Simulation summary

B1WC predicts that Ba$_{2}$SeH$_{2}$ (I4/mmm) has a volume per atom of 23 Å3/atom. DFT (r2SCAN) predicts that AgCaAs (F-43m) (constrained to the CaAgSb lattice) has an average nearest-neighbor distance ⟨d$_{NN}$⟩ of 2.944 Å and an As-site bond length averaged over the 4 nearest neighbours of 2.944 Å. hybrid DFT (HSE06) predicts that PtCa$_{4}$ (P2/m) has a density of states N(E) averaged over approximately E$_{F}$ ± 0.2 eV of 0.534 states/eV per atom. DFT (LDA) gives Sn$_{2}$Si$_{3}$Ge$_{5}$ (R3m) an E$_{f}$ of 0.1 eV/atom. optB86b-vdW gives Hf$_{3}$ScO$_{2}$S$_{2}$ (P3m1) an E$_{f}$ of -2.1 eV/atom. DFT (r2SCAN) gives AlGaN$_{2}$ (Pmmn) a volume per atom of 9 Å3/atom. DFT (PBEsol) predicts that In5GaAs3PSb2 (P1) (+2.4% biaxial strain in the (010) plane) has a strain energy per atom of 6.948 meV per atom and a half-trace of the in-plane stress tensor (compression negative) of 1.611 GPa. BEEF-vdW gives Co$_{4}$Rh (I4/m) a volume per atom of 12 Å3/atom. DFT (r2SCAN) predicts that In5As4Sb (I-4m2) (+1.6% uniaxial strain along [001]) has a volume per atom of 30 Å3/atom. DFT (r2SCAN) predicts that PtMo$_{2}$Nb (P4$_{2}$/mmc) has a volume per atom of 16 Å3/atom. optB86b-vdW gives In2GaAsPSb (Cm) a volume per atom of 28 Å3/atom. TPSS gives SnZnAg (F-43m) an E$_{f}$ of 0.1 eV/atom. DD-RSH-CAM gives molybdenum dinitride (P6$_{3}$/mmc) (external pressure of 10 GPa) a calculated bandgap energy of 1.5 eV. r2SCAN+D3(BJ) predicts that NiPt2Se6 (R-3) has a volume per atom of 20 Å3/atom. DFT (r2SCAN) predicts that Al$_{3}$BP$_{3}$Sb (Amm2) has a frequency of the lowest Γ-point optical mode (negative values denote imaginary frequencies) of 90.32 cm-1. TM predicts that GeSi$_{8}$C (R3m) (+1% isotropic strain within the (10-10) plane) has a density of states N(E) averaged over approximately E$_{F}$ ± 0.2 eV of 0.070 states/eV per atom.